Simulation summary

Cd single atom + 21.8° 5/7 tilt GB (N-N bonds) in free-standing h-BN monolayer
functional: r2SCAN+rVV10
remark: not checked against measurements
barrier to pass through the sheet from where it lands (from above): 5.06 eV
barrier to pass through the sheet from where it lands (from below): 5.01 eV

Si dangling bond (backed by two O and one Si) with B in place of the Si near the interface of SiO2 on Si(111), 1.4 Å into the amorphous SiO2 from interface 1
functional: hybrid DFT (HSE06)
remark: one site in one model
net spin moment (charge state 0): 0.00 μB
length of the B atom's shortest bond, to O (charge state 0): 1.364 Å
intrinsic atomic orbital (IAO) charge of the B atom (charge state 0): 0.40 e

pristine NiSi(010) in the Pnma setting with b as the smallest lattice parameter, surface Si atom (bonded to 4 Ni, and to Cl and Nb of the adsorbate; 0.1 Å above the adsorbate-free surface's top heavy atom; one of 2 alike) beside reacted NbCl5 (split into Cl3Nb (on Ni and Si), Cl (on Si) and Cl (on Ni and Si)), coverage 0.89 per nm²
functional: r2SCAN ΔSCF on r2SCAN+rVV10 geometries
remark: its lab check passed, but had no case like this; the thin slab distorts; the surface is metastable, as it has a lower form; other products may be lower
core-level Si 2p3/2 binding energy (from the Fermi level, calibrated to one measured line): 99.98 eV
core-level Si 2p3/2 binding-energy shift (relative to the substrate's own line): 0.41 eV
initial-state part of the Si 2p3/2 shift (relative to the substrate's own line): 0.32 eV
final-state (screening) part of the Si 2p3/2 shift (relative to the substrate's own line): 0.09 eV

extra Co atom in low-density amorphous SiO₂, mean over cells' lowest sites
functional: PBEsol on r2SCAN geometries
remark: not checked against measurements; the glass is a bond-switching model
transition level above valence band (+2/+1): 1.18 eV
transition level above valence band (+1/0): 3.01 eV
transition level above valence band (0/-1): 4.99 eV

OH-terminated amorphous InGaZnO₄ (6.9 OH nm⁻²), Ta atom (in C6H18N3Ta; bonded to 3 N, and to 2 O of the surface) of the adsorbed product of the step O-H* + O-Ta(NMe2)4* → (O)2Ta(NMe2)3* + HNMe2 (earlier: Ta(NMe2)5 binds at O-H and loses NMe2 as HNMe2), coverage 0.86 per nm²
functional: r2SCAN ΔSCF on r2SCAN+rVV10 geometries
remark: its lab check passed, but had no case like this; one small patch, and a learned potential made the glass; the surface is metastable, as it has a lower form; its calibration, in a metal, may not carry over; the product may have lower forms; less sure for a transition metal in a compound
core-level Ta 4f7/2 binding energy (from the vacuum level of the adsorbate-free surface, calibrated to one measured line): 30.33 eV

free-standing (101) slab of tetragonal (P42/nmc) Hf₀.₅Zr₀.₅O₂ with 6 cation layers, indexed on a 3.6 × 3.6 × 5.2 Å cell, Hf and Zr in alternate planes, with 2 H2O taken up on each face per 45 Å² cell
functional: PBEsol on r2SCAN+rVV10 geometries
remark: the same calculation in r2SCAN+rVV10 missed its lab check
surface energy (mean of both faces, relative to the crystal and free H2O at 0 K): 0.2 J/m2

gas-phase oxidative addition Ru(chd)(CO)2 + PH3 → RuH(PH2)(chd)(CO)2, chd: 1,3-cyclohexadiene
functional: ωB97X-D3(BJ)
remark: a species has a lower, rearranged form; the path may end in a higher isomer of the product
P-H distance (broken bond, in the product): 3.98 Å
P-H Mayer bond order (broken bond, in the product): 0.00
Ru-P distance (new bond in the product): 2.47 Å
Ru-P Mayer bond order (new bond in the product): 0.83
Ru-H distance (new bond in the product): 1.61 Å
Ru-H Mayer bond order (new bond in the product): 0.74

solid Mn(C4H11NO)(acac)2 (C4H11NO has SMILES CN(C)CCO), molecular crystal, space group P-1, 2 formula units per primitive cell
functional: rev-vdW-DF2
mean Mn-O bond length: 2.145 Å
mean Mn-N bond length: 2.361 Å
shortest intermolecular O-H contact: 1.66 Å
shortest intermolecular C-H contact: 2.56 Å
shortest intermolecular O-O contact: 2.63 Å
shortest intermolecular Mn-O contact: 4.00 Å

H_i defect in amorphous Sn-Zn oxide, cation ratio Sn:Zn = 1:1, Fermi level at the conduction band minimum, against ½H2
functional: HISS
remark: a learned potential made the glass; not checked against measurements
standard deviation over sites of the formation energy (charge +1): 0.24 eV
standard deviation over sites of the formation energy (charge -1, counting only the hydride at -1): 0.30 eV

gaseous WF5(NiPr2), name: (diisopropylamido)pentafluorotungsten
functional: ωB97M-V//ωB97X-D3(BJ)
change in the anion's energy on relaxing from the neutral's geometry: -0.37 eV

Pt-Al compound PtAl₂ in No. 225, point defect Clᵢ, most stable site, Cl takes a site of Pt and pushes that atom out, Cl next to 8 Al, host Pt displaced off the lattice sites, Cl taken from HCl with release of H2
functional: DFT (r2SCAN)
remark: not checked against measurements; the lowest interstitial has a host atom off its site, which may take a high barrier to reach; in the undisturbed crystal it would dissolve less, bind to vacancies much more strongly and perhaps move faster
solution energy (without zero-point energy): 1.37 eV
solution energy (with zero-point energy): 1.35 eV

gas-phase formation of BClI₂ and HCl from BCl₂I and HI by protonolysis
functional: CCSD(T)//ωB97X-D3(BJ)
reaction enthalpy at 298 K: 20.6 kJ/mol

dissociation of adsorbed CHCHCHCHC to adsorbed CHCHCHC and CH on Si-terminated HfSi(210) (lattice constants b < c < a)
functional: optB88-vdW//rev-vdW-DF2
remark: not checked against measurements
reaction energy (each species adsorbed separately): 0.10 eV

gaseous TiCl3(acac), name: (acetylacetonato)trichlorotitanium
functional: G0W0@ωB97X-D3(BJ)//ωB97X-D3(BJ)
remark: not checked against measurements
binding energy of occupied level 1 (counted from the highest, with levels of like energy grouped): 9.9 eV
binding energy of occupied level 2 (counted from the highest, with levels of like energy grouped): 10.6 eV
binding energy of occupied level 3 (counted from the highest, with levels of like energy grouped): 10.8 eV
binding energy of occupied level 4 (counted from the highest, with levels of like energy grouped): 11.3 eV
binding energy of occupied level 5 (counted from the highest, with levels of like energy grouped): 11.4 eV
binding energy of occupied level 6 (counted from the highest, with levels of like energy grouped): 11.9 eV

In-Ga-Zn oxide (amorphous, 2:3:1 metal atomic ratio), O atom (of a hydroxyl; neighbours Zn at 2.08 Å (which has 5 O), In at 2.23 Å (6 O), In at 2.28 Å (7 O); H at 0.973 Å; 0.97 Å from the defect) at interstitial H (charge +1; as a hydroxyl; nearest metals Zn at 2.5 Å, In at 2.7 Å, Zn at 2.7 Å, In at 2.8 Å and Ga at 3.1 Å), 1 eV broadening, energy scale calibrated to ZnO's measured peak
functional: r2SCAN with a full core hole
remark: such values missed their lab check; a learned potential made the glass; includes a lasting rearrangement of the glass
onset of the O K-edge absorption (where the cross-section reaches 0.25 Mb): 533.30 eV
centroid of the O K-edge absorption (over 528 to 548 eV): 539.23 eV
peak energy of the O K-edge absorption (1st of 2 peaks): 536.9 eV
peak energy of the O K-edge absorption (2nd of 2 peaks): 543.1 eV

HfB2 in P6/mmm, AlB2-type structure
functional: DFT (r2SCAN)
lattice constant a: 3.136 Å
lattice constant c: 3.482 Å
experiment: a = 3.142, c = 3.476 Å (hexagonal)

near-interfacial H_i defect in an a-La₂O₃/a-SiO₂ stack, 4.2 Å into the amorphous SiO2 from interface 1, bonded to 1 O at charge +1, bonded to 1 Si at charge -1
functional: HISS
remark: one site in one model; shallow levels aren't counted; its depth differs with its charge
stable charge with the Fermi level at the VBM of amorphous La2O3: 1 e
stable charge with the Fermi level at the CBM of amorphous La2O3: -1 e

RuTi in Pm-3m, Na migration by the vacancy mechanism, on Ti's site, paired with a vacancy of Ti, rich limits set by the pure elements or spontaneous vacancies, ignoring other compounds
functional: optB86b-vdW on r2SCAN geometries
remark: the same calculation in r2SCAN missed its lab check; may not be converged with the cell's size; an upper bound; diffusion in real samples may be far faster
activation energy of diffusion with equilibrium vacancies (Ru-rich): 4.90 eV
activation energy of diffusion with equilibrium vacancies (Ti-rich): 6.43 eV

beta-Ga2O3 in C2/m, Be on Ga's site next to Hf on Ga's site, charge +1, spin 1/2, on the Ga site with 4 O at a mean 1.84 Å and the Ga site with 6 O at a mean 2.00 Å, about C1 symmetry, nucleus: O with 1 Be at 1.60 Å and 2 Ga at 1.83 to 1.94 Å, 2.66 Å from the atom with the most spin
functional: PBEsol on HSE06 geometries
isotropic ¹⁷O hyperfine coupling a: -4.40 MHz
axial ¹⁷O hyperfine coupling b (A∥ = a + 2b): -13.0 MHz
quadrupole coupling eQVzz/h of ¹⁷O: 4.38 MHz
net spin on the atom (in its Voronoi cell): 0.083 electrons

the aqueous cleavage of the Sc-O bond of Sc(OH)F(H2O)-OSc(OH)2(H2O) (a cluster model of Sc2O3) by water, 3 further explicit waters, in pure water, hydrolysis
functional: B3LYP-D4/C-PCM
remark: this method missed its lab check; the metal has fewer neighbors than in many solids, so may react far more easily than its film; the metal may hold too few waters; ωB97M-V's barriers on metals are below measured ones; forms with a further bridge, which can be much lower, were left out
Gibbs energy rise at 25 °C (between the two points that set ωB97M-V's barrier): 34.2 kJ/mol

SiH₃Cl on the Si-terminated TiSi₂(111) slab (Strukturbericht C54, initial Br adatom density 8.8 per nm²), 1.36 nm² cell
functional: rev-vdW-DF2
remark: the surface itself rearranges; the layer rearranges into a lower form than its reference; the search may have missed a lower arrangement of the layer; may include a further rebuilding of the surface; the layer is metastable
net Bader charge on the adsorbate: -0.01 e
work function change on adsorption: 0.15 eV
highest harmonic wavenumber of the adsorbate: 2203 cm-1

Ir(111)-(2×2)-O (θ = 1/4, fcc sites), N atom (bonded to 2 C and Al; one of 3 alike) of intact adsorbed Al(NMe2)3, coverage 0.98 per nm²
functional: r2SCAN on r2SCAN+rVV10 geometries
Bader charge of N (ground state): -1.45 e
Bader charge of N (with the core hole, counting its charge): -1.31 e
adsorbate's gain of Bader electrons with the core hole (which overstates the charge transfer): 0.66

wurtzite AlN in No. 186, nearest-neighbor B_Al–Mg_Al pair, charge 0, spin 1/2, about Cs symmetry, nucleus: N with 3 Al at 1.89 to 1.90 Å, with the most spin
functional: r2SCAN on HSE06 geometries
remark: in a test radical the isotropic part was over 25% off the all-electron value
isotropic ¹⁴N hyperfine coupling a: 47.7 MHz
axial ¹⁴N hyperfine coupling b (A∥ = a + 2b): 36.7 MHz

MgO (magnesium oxide) in No. 225, point defect As_Mg, neutral, 1 unpaired electron
functional: HSE06 (partly with r2SCAN force constants) + T-matrix and Boltzmann transport
remark: the same calculation in r2SCAN missed its lab check; leaves out scattering by the defect's spin or reorientation
lattice thermal conductivity at 300 K (1e17 defects/cm³): 54.8 W/(m K)
lattice thermal conductivity at 300 K (1e18 defects/cm³): 54.5 W/(m K)
lattice thermal conductivity at 300 K (1e19 defects/cm³): 51.6 W/(m K)
lattice thermal conductivity at 300 K (1e20 defects/cm³): 37.6 W/(m K)
lattice thermal conductivity at 300 K (1e21 defects/cm³): 15.6 W/(m K)

Al-site-doped AlSb (F-43m) with 2.7×10²⁰ Mg atoms per cm³ (1.56% of that sublattice), periodic array of neutral dopants, at the undoped r2SCAN+rVV10 lattice, no spin-orbit coupling
functional: TASK on r2SCAN geometries
remark: not checked against measurements
shift of the valence band edge on doping (aligned at the host's cores): 0.047 eV
spectral weight kept by the valence band edge: 95 %
share of the valence band edge on Mg: 0.3 %
shift of the conduction band edge on doping (aligned at the host's cores): 0.023 eV
spectral weight kept by the conduction band edge: 99 %
share of the conduction band edge on Mg: 0.1 %

Si–Ge bond cleavage in Si(GeH₃)₃-GeH₃ (a cluster model of SiGe) by aqueous F⁻ in the presence of NH₄⁺, 3 further explicit waters, etchant at 1 mol/L, its parts already together, associative path
functional: ωB97M-V/SMD//B3LYP-D4
remark: this method missed its lab check
electronic energy of the reactant complex relative to the separated reactants: -32.4 kJ/mol
electronic energy of the first transition state relative to the separated reactants (Si-F forms): 25.6 kJ/mol
electronic energy of the first intermediate relative to the separated reactants (adduct): 6.7 kJ/mol
electronic energy of the second transition state relative to the separated reactants (Si-Ge breaks): 39.1 kJ/mol
electronic energy of the second intermediate relative to the separated reactants (with the bond broken and a new group on the center): 30.9 kJ/mol
electronic energy of the third transition state relative to the separated reactants (2 H transfers): 75.0 kJ/mol

O-deficient site (V_O) with added N close to the a-SiO₂/a-InGaZnO₄ interface, 2.2 Å into the amorphous InGaZnO4 from interface 1
functional: hybrid DFT (HSE06)
remark: one site in one model; shallow levels aren't counted; the passivant doesn't stay bonded at the defect; includes a wider rearrangement of the stack; a more oxidized form may be more stable
stable charge with the Fermi level at the VBM of amorphous InGaZnO4: 5 e

[TiCl(OH)₄(H₂O)]2− in water, octahedral, doublet
functional: ωB97M-V/SMD//B3LYP-D4 with 12 explicit outer waters
total intrinsic atomic orbital charge on the outer waters: -0.67 e

Co(iPr-dad)2 adsorbed on Si-terminated CoSi2(111) precovered with 16.1 Si per nm², 1.49 nm² cell, iPr-dad: 1,4-diisopropyl-1,4-diazabutadiene
functional: rev-vdW-DF2
remark: this method missed its lab check on clean surfaces; it binds differently on the clean surface
change in adsorption energy from the clean surface (positive if weaker): -0.10 eV

In-Ga-Zn oxide (amorphous, 2:1:3 metal atomic ratio), Zn atom (bonded to 4 O; 2.66 Å from the defect) at interstitial H (charge +1; as a hydroxyl; nearest metals Ga at 2.4 Å, Zn at 2.6 Å, Zn at 2.7 Å, In at 2.7 Å and Ga at 3.0 Å)
functional: LAK on r2SCAN geometries
remark: such values missed their lab check; a learned potential made the glass
quadrupole coupling C_Q of ⁶⁷Zn: -22.5 MHz

an extra Ca atom in hydrogenated amorphous silicon, with 10% H, charge +2, mean over cells
functional: DFT (r2SCAN)
remark: not checked against measurements; a learned potential made the glass; a saddle is unconfirmed; a lower path may be missing
barrier to migrate 10 Å from its lowest site: 2.31 eV

8-formula-unit CaTiO₃ perovskite supercell with 1 Nd substituted for Ca and 1 Al for Ti, one quasi-random cell, stress-free, space group P1, pseudocubic axes a ≤ b ≤ c
functional: PBEsol on r2SCAN+rVV10 geometries
remark: not checked against measurements
mean Born effective charge of O along a: -2.98 e
mean Born effective charge of O along b: -3.00 e
mean Born effective charge of O along c: -2.97 e